Calculations on CdSn2Te2Se (C2) with r2SCAN yield an average nearest-neighbor distance at the 6-coordinate Cd site of 3.035 angstrom.

With OFR2, we obtain for SrAlO₃ (Pm-3m, #221) a density of states N(E) averaged over approximately EF ± 0.2 eV of 0.756 states/eV per atom.

With SCAN, we obtain for palladium diantimonide (Pnnm, #58) (under uniaxial strain of +1.2% in the [010] direction) a density of states N(E) averaged over approximately EF ± 0.2 eV of 0.363 states/eV per atom, an E(ε) − E(0) of 1.634 meV atom⁻¹ and a uniaxial stress (+ tensile, − compressive) of 1.737 GPa.

With mTASK, we obtain for Sr₃Bi₂S₄Te₂ (R-3m, #166) a calculated minimum direct band gap of 1.965 eV.